- barium nickel gallium silicide BaNi2GaSi in No. 107: PET-OMat-S (machine-learned potential) formation enthalpy -0.42 eV atom⁻¹
- tungsten triselenide (WSe3) in No. 130: PBE (remark: doubtful: it includes the strain energy of another functional's geometry) formation enthalpy -0.07 eV atom⁻¹
- Ga2InAs2Sb in No. 8: PBE formation enthalpy -0.24 eV atom⁻¹
- barium hafnium titanium oxide Ba3Hf2TiO9 in No. 123: r2SCAN formation enthalpy -3.64 eV atom⁻¹
- SiGe in No. 38, +1.2% biaxial strain in the (100) plane: GFN1-xTB (tight binding) volume 23.5 Å^3/atom
- fluorite-type strontium difluoride: PBE (remark: without LO-TO splitting) ω_max(Γ) 271 1/cm; vs experimental value: highest zone-centre phonon 383 cm⁻¹ (fluorite, 300 K)
- Bi4AsO4Br in C2/m, -1% uniaxial strain along [100]: PBE elastic strain energy 0.594 meV per atom, uniaxial tensile stress (negative in compression) -0.876 GPa
- rubidium chromium fluoride Rb2CrF6 in No. 225: PBE (remark: doubtful: the average over energy may be far from the value at the Fermi level itself, and can even change the other way) electronic density of states near the Fermi level (within about 0.2 eV) 0.836 states/eV per atom
- sodium cadmium phosphide NaCdP in No. 186: HSEsol calculated direct band gap 0.769 eV
- tungsten(IV) selenide (WSe2), 2D slab, on the lattice of WS2: r2SCAN electron affinity (EA) 3.49 eV
- Ge2BiSbTe5 in No. 1, P1 order with 33% unlike pairs: PET-MAD-S 1.6 (machine-learned potential) (remark: doubtful: the cells may differ in a second way, such as a distortion that only some of them made, so their differences needn't come from the stated change) E − E(Cm ordering) -2.617 meV per atom
- PtCu3Al6 intermetallic in No. 6, +2% uniaxial strain along [001]: PBEsol volume 15.1 Å^3/atom
- magnesium cadmium zinc sulfide MgCdZn2S4 in No. 8: PBEsol formation enthalpy -0.90 eV atom⁻¹
- barium calcium hafnium oxide BaCaHf2O6 in No. 123: PBE electron effective mass m* 0.47 m_0
- MoPN3 in No. 38: PBE calculated E_gap 0.00 eV
- HfZr2GeO8 in C222: MACE-MPA-0 (machine-learned potential) volume 13.7 Å^3/atom